Calculated properties

At the DFT-PBEsol level, a 2D sheet of titanium chromium bromide (TiCrBr₆) shows an energy of formation of -1.2 eV per atom.
According to DFT (r2SCAN), a 2D sheet of MoSSe (remark: doubtful) has an ionization potential of 6.2 eV.
According to DFT-PBEsol, Cu-site Ni (next to 8 Al and 6 Cu) in orthorhombic RuIrCu₆Al₈ intermetallic [Cmmm] (16.7% Ni) has a density of states within about 0.4 eV of the Fermi level of 0.225 states/eV per atom.
According to DFT (r2SCAN), a (11-20)-oriented surface of rhombohedral GeSb₂Se₄ [R-3m] (7.6 Å film) has an electron affinity of 4.1 eV.
At the DFT-PBEsol level, a (100)-oriented surface of tetragonal Tl₂ZnGeSe₄ [I-42m] (4.0 Å film) shows a mean distance to the nearest neighbour of 2.600 Å, a distance between the film's outermost nuclei of 2.531 Å and a shortest distance between two atoms of 2.384 Å.
At the DFT (r2SCAN) level, a (100)-oriented surface of monoclinic cobalt nickel silicide (Co₃Ni₂Si₁₀) [C2/m] (10.9 Å film) shows a density of states within about 0.2 eV of the Fermi level of 0.349 states/eV per atom.
At the DFT (r2SCAN) level, a neutral interstitial C atom in L12 Pt₃Cd (32-atom cell) shows a largest shift of a host atom of 0.071 Å.
At the PET-OMat-S (machine-learned potential) level, monoclinic In₃Ga₃Sb₂As₄ [Cm] shows an energy of formation of -0.2 eV per atom.
At the DFT-PBE level, a (10-10)-oriented film of gallium nitride (GaN) (about 8 Å thick, with Sc for the outermost Ga) shows a calculated band gap of 1.5 eV.
According to PET-OMat-S (machine-learned potential), monoclinic OsSbSe [P2₁/c] has a volume of 21 Å³ per atom.
At the DFT (LDA) level, orthorhombic tantalum niobium carbide (Ta₂NbC₃) [Immm] (remark: doubtful: it includes the strain energy of another functional's geometry) shows an energy of formation of -0.7 eV per atom.
According to DFT (LDA), O-site N in stishovite (SiO₂) [P4₂/mnm] (12.5% N) (remark: doubtful: the moment doesn't fit the electron count, so bands are partly filled on this k-mesh) has a net spin moment of the cell of 0.875 μB and a largest spin moment on one atom of 0.469 μB.
According to revTPSS, neutral Sb on the Al site (next to 3 As and 1 Sb) in rhombohedral ordered AlAs₀.₅Sb₀.₅ [R3m] (28-atom cell) has a calculated widest gap near the Fermi level of 0.654 eV and a calculated gap between filled and empty levels of 0.654 eV.
According to r2SCAN+D3(BJ), a 2D sheet of 1T-VTe₂ [P-3m1] (2 layers) has a density of states within about 0.2 eV of the Fermi level of 0.627 states/eV per atom, a spin polarisation near the Fermi level of 75.60 % and a largest spin moment on one atom of 1.607 μB.
According to PBE+D3, a 2D sheet of γ-GaSe [R3m] (1 layer) has a hole mass (harmonic mean over directions) of 3.345 m_e.
According to hybrid DFT (HSE06), a (100)-oriented surface of tetragonal CuIn₂PS₂ [I-4m2] (8.0 Å film) has an electron affinity of 4.3 eV.
According to DFT-PBEsol, a (11-20)-oriented surface of hexagonal yttrium scandium aluminum oxide (Y₂ScAlO₆) [P-6m2] (5.3 Å film) has an ionization potential of 4.9 eV.
At the DFT (r2SCAN) level, a (010)-oriented surface of orthorhombic calcium magnesium silicide (CaMgSi) [Pnma] (6.6 Å film) shows an electron affinity of 3.5 eV.
At the DFT-PBE level, the (100) surface of Cr2AlAs [P21] (4.7 Å film) shows a density of states within about 0.2 eV of the Fermi level of 0.621 states/eV per atom and a largest spin moment on one atom of 0.000 μB.
At the PBE+D3(BJ) level, trigonal Sn₃S₄Se₂ [P-3m1] shows a lattice constant a of 3.724 Å and a lattice constant c of 17.77 Å.
At the DFT (r2SCAN) level, SnGeSi18 [Cm] shows a density of 2.772 g/cm³, a mean distance to the nearest neighbour of 2.362 Å, a lattice constant a of 31.87 Å, a lattice constant b of 3.899 Å, a lattice constant c of 6.737 Å and a β of the conventional cell of 94.08 °.
According to PW91, a neutral Li interstitial in SiSn [F-43m] (32-atom cell, Si-rich) (remark: doubtful: it includes the strain energy of another functional's geometry) has a defect formation energy of 0.3 eV.
At the DFT (r2SCAN) level, a neutral vacant Y site in half-Heusler YPtBi (24-atom cell, from the pure elements) (remark: doubtful) shows a defect formation energy of 4.4 eV.
At the DFT-PBE level, a (110)-oriented surface of zincblende SnC [F-43m] (5.4 Å film, hydrogen-capped) shows a surface energy relative to the bulk and H2 molecules of -0.241 J/m².
According to DFT-PBEsol, a (001)-oriented surface of monoclinic PdSeS [P2₁/c] (11.6 Å film) has a surface energy of 0.6 J/m².
According to PBE+D3, monoclinic In₂Ga₂AsPSb₂ [Cm] has a density of states within about 0.4 eV of the Fermi level of 0.090 states/eV per atom.
At the DFT (r2SCAN) level, a neutral vacant Ta site in cubic TiTaRu₂ intermetallic [Fm-3m] (32-atom cell, from the pure elements) (remark: doubtful: it includes the strain energy of another functional's geometry) shows a defect formation energy of 1.2 eV.
According to PET-OMat-S (machine-learned potential), IrPtSi2 [Pmc21] has a lowest optical phonon at the zone centre (negative if imaginary) of 51.05 cm⁻¹.
At the DFT (LDA) level, a (100)-oriented surface of orthorhombic ordered Sn₀.₅Ge₀.₅ [Pmm2] (15.3 Å film, hydrogen-capped) shows a density of states within about 0.2 eV of the Fermi level of 0.018 states/eV per atom.
At the DFT-PBE level, In-site Sn in chalcopyrite LiInTe₂ (1 in 8) shows a calculated widest gap near the Fermi level of 0.765 eV and a calculated gap between filled and empty levels of 0.000 eV. In the lab, undoped LiInTe2 (chalcopyrite, I-42d) shows a band gap of 1.46 eV.
At the PET-MAD-S 1.6 (machine-learned potential) level, Mo substituting for Nb in Ti2NbN3 [I4/mmm] (1 in 5) shows a substitution energy of 1.8 eV.
According to DFT-PBE, a (11-20) film of CdS (about 8 Å thick) has an ionization potential of 6.1 eV.